formula	system	theory	remark	result
polar orthorhombic (Pca21) HfO2 with La on 6.25% of the cation sites, Sc on 6.25% of the cation sites and compensating vacancies on 3.12% of the O sites	stress-free, one quasi-random Hf28La2Sc2O62 cell, single domain, axis 1 the long one and 3 along the polarization as counted from fluorite	r2SCAN	not checked against measurements	piezoelectric constant e33 -1.40 C/m²; piezoelectric constant e31 -1.57 C/m²; piezoelectric constant e32 -1.61 C/m²; piezoelectric constant e15 -0.27 C/m²; piezoelectric constant e24 0.47 C/m²
La-doped polar orthorhombic HfO₂ (Pca2₁) with La on 6.25% of cation sites and charge-compensating vacancies on 1.56% of O sites	single-domain (111) epitaxial film at -3% in-plane biaxial strain, single Hf₃₀La₂O₆₃ SQS, 1 ∥ long axis, 3 ∥ polarization defined relative to the fluorite phase	LDA	not checked against measurements	piezoelectric constant e33 -2.15 C/m²; piezoelectric constant e31 -0.70 C/m²; piezoelectric constant e32 -1.75 C/m²; piezoelectric constant e15 0.10 C/m²; piezoelectric constant e24 0.89 C/m²
Mg and Ti co-doped wurtzite AlN (8.33% and 8.33% of cation sites, respectively)	zero stress, one Al₄₀Mg₄Ti₄N₄₈ special quasirandom structure (SQS), single-domain	r2SCAN+rVV10	not checked against measurements	piezoelectric constant e33 1.83 C/m²; piezoelectric constant e31 -0.60 C/m²; piezoelectric constant e15 -0.27 C/m²; piezoelectric constant e31,f of a clamped film -1.28 C/m²
polar orthorhombic (Pca21) ZrO2 with Ge on 12.5% of the cation sites, with the dopants filling adjacent cation planes in turn, normal to the polar phase's a axis	stress-free, Zr28Ge4O64 cell, single domain, axis 1 the long one and 3 along the polarization as counted from fluorite	r2SCAN	not checked against measurements	piezoelectric constant e33 -1.32 C/m²; piezoelectric constant e31 -1.79 C/m²; piezoelectric constant e32 -1.66 C/m²; piezoelectric constant e15 -0.24 C/m²; piezoelectric constant e24 0.78 C/m²
w-BeO:Mg with Mg at 41.7% of cation sites	zero stress, one Be₂₈Mg₂₀O₄₈ special quasirandom structure (SQS), single-domain	LDA	not checked against measurements	piezoelectric constant e33 2.08 C/m²; piezoelectric constant e31 -0.49 C/m²; piezoelectric constant e15 -0.27 C/m²; piezoelectric constant e31,f of a clamped film -1.62 C/m²
w-GaN:Sc with Sc at 33.3% of cation sites	(0001) film, equibiaxial strain +3%, one SQS realization (Ga₃₂Sc₁₆N₄₈), single polarization domain	r2SCAN+rVV10	not checked against measurements	piezoelectric constant e33 2.82 C/m²; piezoelectric constant e31 -0.40 C/m²; piezoelectric constant e15 -0.10 C/m²; piezoelectric constant e31,f of a clamped film -2.26 C/m²
polar orthorhombic (Pca21) Hf0.5Zr0.5O2 with Ni on 6.25% of the cation sites and compensating vacancies on 3.12% of the O sites	stress-free, one quasi-random Hf15Zr15Ni2O62 cell, single domain, axis 1 the long one and 3 along the polarization as counted from fluorite	r2SCAN+rVV10	not checked against measurements	piezoelectric constant e33 -0.84 C/m²; piezoelectric constant e31 -0.75 C/m²; piezoelectric constant e32 -1.19 C/m²; piezoelectric constant e15 -0.04 C/m²; piezoelectric constant e24 0.69 C/m²
wurtzite AlN with Zn on 8.33% of the cation sites and Zr on 8.33% of the cation sites	(0001) film at +3% biaxial strain, one quasi-random Al40Zn4Zr4N48 cell, single domain	PBEsol	not checked against measurements	piezoelectric constant e33 2.72 C/m²; piezoelectric constant e31 -0.52 C/m²; piezoelectric constant e15 -0.15 C/m²; piezoelectric constant e31,f of a clamped film -1.95 C/m²
Zn and Ti co-doped wurtzite AlN (12.5% and 12.5% of cation sites, respectively)	zero stress, one Al₃₆Zn₆Ti₆N₄₈ special quasirandom structure (SQS), single-domain	HSE06	not checked against measurements	piezoelectric constant e33 1.71 C/m²; piezoelectric constant e31 -0.57 C/m²; piezoelectric constant e15 -0.24 C/m²; piezoelectric constant e31,f of a clamped film -1.25 C/m²
La-doped polar orthorhombic Hf₀.₅Zr₀.₅O₂ (Pca2₁) with La on 6.25% of cation sites and charge-compensating vacancies on 1.56% of O sites	zero stress, single Hf₁₅Zr₁₅La₂O₆₃ SQS, single domain, axis 1 ∥ long axis, axis 3 ∥ P (fluorite reference)	r2SCAN	not checked against measurements	piezoelectric constant e33 -1.38 C/m²; piezoelectric constant e31 -1.87 C/m²; piezoelectric constant e32 -1.73 C/m²; piezoelectric constant e15 -0.38 C/m²; piezoelectric constant e24 0.61 C/m²
Be and Hf co-doped wurtzite AlN (8.33% and 8.33% of cation sites, respectively)	zero stress, one Al₄₀Be₄Hf₄N₄₈ special quasirandom structure (SQS), single-domain	PBEsol	not checked against measurements	piezoelectric constant e33 2.09 C/m²; piezoelectric constant e31 -0.70 C/m²; piezoelectric constant e15 -0.30 C/m²; piezoelectric constant e31,f of a clamped film -1.57 C/m²
Ga-doped polar orthorhombic ZrO₂ (Pca2₁) with Ga on 6.25% of cation sites and charge-compensating vacancies on 1.56% of O sites	single-domain (111) epitaxial film at -1% in-plane biaxial strain, single Zr₃₀Ga₂O₆₃ SQS, 1 ∥ long axis, 3 ∥ polarization defined relative to the fluorite phase	PBEsol	not checked against measurements; the polar phase is strongly distorted; functionals disagree widely	piezoelectric constant e33 -1.48 C/m²
wurtzite GaN doped with 41.7% Sc on the cation sites, with the dopants aligned in continuous columns along the c axis	σ = 0, Ga₂₈Sc₂₀N₄₈ supercell, monodomain	r2SCAN+rVV10	not checked against measurements	piezoelectric constant e33 1.97 C/m²; piezoelectric constant e31 -0.56 C/m²; piezoelectric constant e15 -0.25 C/m²; piezoelectric constant e31,f of a clamped film -1.72 C/m²
polar orthorhombic (Pca21) Hf0.75Zr0.25O2 with La on 6.25% of the cation sites and compensating vacancies on 1.56% of the O sites	stress-free, one quasi-random Hf23Zr7La2O63 cell, single domain, axis 1 the long one and 3 along the polarization as counted from fluorite	PBEsol	not checked against measurements	piezoelectric constant e33 -1.41 C/m²; piezoelectric constant e31 -1.50 C/m²; piezoelectric constant e32 -1.52 C/m²; piezoelectric constant e15 -0.27 C/m²; piezoelectric constant e24 0.65 C/m²
wurtzite GaN with In on 25% of the cation sites	stress-free, one quasi-random Ga36In12N48 cell, single domain	r2SCAN+rVV10	not checked against measurements	piezoelectric constant e33 0.95 C/m²; piezoelectric constant e31 -0.50 C/m²; piezoelectric constant e15 -0.35 C/m²; piezoelectric constant e31,f of a clamped film -0.78 C/m²
Al-doped polar orthorhombic Hf₀.₅Zr₀.₅O₂ (Pca2₁) with Al on 6.25% of cation sites and charge-compensating vacancies on 1.56% of O sites	single-domain (111) epitaxial film at -1% in-plane biaxial strain, single Hf₁₅Zr₁₅Al₂O₆₃ SQS, 1 ∥ long axis, 3 ∥ polarization defined relative to the fluorite phase	r2SCAN+rVV10	not checked against measurements	piezoelectric constant e33 -1.96 C/m²; piezoelectric constant e31 -1.68 C/m²; piezoelectric constant e32 -1.97 C/m²; piezoelectric constant e15 -0.21 C/m²; piezoelectric constant e24 0.83 C/m²